* HfO2 (space group P42/nmc), (101) surface, 8.8 Å film: r²SCAN EA 2.33 eV [experimental value: HfO2 (phase not stated): electron affinity = 2.5 eV]
* W6C5 (space group C2/m), (010) surface, 9.1 Å film: r²SCAN+rVV10 density of electronic states g(E) within roughly 0.2 eV on either side of the Fermi level 0.435 states/eV per atom
* TiMoC (space group I-4m2), (100) surface, 8.5 Å film: r²SCAN density of electronic states g(E) within roughly 0.2 eV on either side of the Fermi level 0.715 states/eV per atom
* intermetallic Co₃Pt₂Ni₃ (space group Pmmm): EAM (force field) K_0 201 GPa
* KCl (muriate of potash), (110) slab, thickness ~11 Å, Na replacing the outermost K atoms: revPBE EA 1.67 eV
* BiPO4 (space group Cmcm), (001) surface, 14.4 Å film: GGA-PBEsol EA 3.47 eV
* Au₄Pb₂As₂PSb (space group Cm): GGA-PBE density of electronic states g(E) within roughly 0.4 eV on either side of the Fermi level 0.401 states/eV per atom
* Zr₄CN₃ (space group C2/m), (010) face, thickness t = 6.5 Å: GGA-PBEsol mean nearest-neighbor separation 2.155 Å, slab thickness between the outermost nuclei 4.912 Å, shortest nearest-neighbor distance 2.106 Å
* Li2HgI4 (space group P-42m): PET-OMat-S (machine-learned potential) polycrystalline shear modulus in the Voigt-Reuss-Hill approximation 4.52 GPa, VRH-averaged elastic modulus E 11.86 GPa, elastic modulus C11 14.03 GPa, elastic modulus C12 7.28 GPa, elastic modulus C13 9.52 GPa, elastic modulus C33 14.67 GPa
* rock-salt strontium monosulfide, neutral H at an interstitial site (Hᵢ), 32-atom simulation cell: GGA-PBE net magnetic moment of the simulation cell (spin only) 1 μB, largest local spin magnetic moment μ_spin 0.146 μB
* intermetallic Ru₃NiPt₂Al₆ (space group Cmmm), (010) face, thickness t = 6.4 Å: r²SCAN (remark: doubtful) density of electronic states g(E) within roughly 0.2 eV on either side of the Fermi level 0.422 states/eV per atom
* hafnium titanium nitride (HfTiN₂) (space group C2/m), (010) face, thickness t = 7.7 Å: r²SCAN density of electronic states g(E) within roughly 0.2 eV on either side of the Fermi level 0.496 states/eV per atom
* intermetallic CaPdPb (space group P6̄2m), neutral Pd monovacancy (VPd) (next to 3 Ca and 6 Pb), 27-atom simulation cell: GGA-PBEsol density of electronic states g(E) within roughly 0.4 eV on either side of the Fermi level 0.487 states/eV per atom
* YZnPO (space group R-3m), (11-20) surface, 3.8 Å film: GGA-PBE (remark: doubtful: it includes the strain energy of another functional's geometry) surface energy 0.95 J/m^2
* Ta (elemental tantalum), (111) slab, thickness ~10 Å, Ti replacing the outermost Ta atoms: r²SCAN work function φ 3.37 eV
* Ge₂SbAuTe₅ (space group P3m1), (112̄0) face, thickness t = 4.3 Å: GGA-PBEsol EA 4.06 eV